Simulation summary

Crystal; Symmetry; Functional; Shear modulus G [GPa]; Young's modulus [GPa]; expt.
YI2Cl; C2/m; r2SCAN+rVV10; 5; 12; -
alpha-TeO2; P41212; r2SCAN; 20.1; 51.7; shear modulus = 18.99 GPa (tetragonal, 298 K, Hill average from single-crystal constants, ultrasonic pulse), Young's modulus = 45 GPa
diamond-cubic Ge; Fd-3m; r2SCAN+rVV10; 55; 133; shear modulus = 54.8 GPa, Young's modulus = 131.9 GPa (298 K)
Nb₃Au₂; I4/mmm; r2SCAN; 61; 166; -
Mg₃Pd; P6₃/mmc; r2SCAN; 20; 53; -
Li₃OBr antiperovskite; -; r2SCAN; 40; 96; -
BaMgF₄; Cmcm; r2SCAN+rVV10; 36; 91; BaMgF4 (orthorhombic, Cmc21): shear modulus = 33.18 GPa (293 K, Hill average of single-crystal constants, ultrasonic pulse)
KEr2CuSe4; Cmcm; r2SCAN; 30; 75; -
Ta2MoOs; Fm-3m; r2SCAN; 144; 369; -
Ca₂GaGeN; P2₁/m; r2SCAN; 38; 94; -
spinel CoGa₂O₄; -; r2SCAN; 80; 212; -
Ba₃FeSbO₇; I4mm; r2SCAN+U; 56; 143; -
NaCa₃Fe₃AlSi₈O₂₄; P1; r2SCAN+U; 65; 166; -
Zr₃NiO; Cmcm; PBEsol; 75; 196; -
CdZrF₆; Fm3̄m; r2SCAN; 23; 64; -
MgBeS₂; I4̄2d; r2SCAN; 36; 93; -
Fe₈O₉; P1̄; r2SCAN+U; 68; 178; -
Fe5Ir3; Cmmm; r2SCAN; 115; 296; -
B20 RuGe; P2₁3; r2SCAN; 90; 232; -
ZrNb₃C₄; R3̄m; r2SCAN; 206; 499; -
InGeTe; R3̄m; r2SCAN; 14; 35; -
ordered Sr₀.₇₅Ca₀.₂₅S; Cmmm; r2SCAN; 37; 90; -
La₃Tl; Pm3̄m; r2SCAN; 22; 55; -
AlSiTe; R3̄m; r2SCAN; 17; 41; -
ZnRuO₄; Cmmm; r2SCAN; 70; 185; -
Zr₂PbC MAX phase; -; r2SCAN; 76; 190; -
CaCu₂Sn₂; C2/m; r2SCAN; 31; 82; -
BaPd₅; P6/mmm; r2SCAN; 42; 112; -
SrV₄O₈; C2/m; r2SCAN+U; 40; 104; -
AgMg₂AlSe₄; I4̄2m; r2SCAN; 18; 48; -
RbHSeO3; P-1; r2SCAN; 13; 32; -
Cd2GeSiP4; I-4; r2SCAN; 41; 104; -